First-principles data

perturbation theory for the dielectric response (r2SCAN) gives orthorhombic K3TaTe2Se2 (space group #42) a high-frequency relative permittivity used in polaron modelling of 4.48.
perturbation theory for the dielectric response (r2SCAN) predicts that monoclinic ZnGeI2F2 (space group #5) has a high-frequency relative permittivity used in polaron modelling of 3.92.
perturbation theory for the dielectric response (r2SCAN) predicts that orthorhombic rubidium barium phosphide (RbBaP) (space group #62) has a high-frequency relative permittivity used in polaron modelling of 5.98.
perturbation theory for the dielectric response (r2SCAN) gives monoclinic lutetium magnesium selenide (Lu2MgSe4) (space group #10) a high-frequency relative permittivity used in polaron modelling of 6.51.